DFT (PBEsol) predicts that Y2MnNiPb2 [P-4m2] has a total magnetic moment per atom of 0.72 μB per atom.
DFT (PBE) gives a two-dimensional structure of TiVO₄ (uniaxial ΔL/L0 = -0.75% along the in-plane direction orthogonal to a shortest lattice vector) a total magnetic moment per atom of 0.17 μB per atom.
DFT (PBEsol) gives β-MnO2 [P42/mnm] (remark: not the ground state) a total magnetic moment per atom of 0.99 μB per atom.
DFT (PBE) predicts that Fe₃NiB₂ [Fmm2] (+1.2% shear, axes [100] and [010]) has a total magnetic moment per atom of 1.05 μB per atom.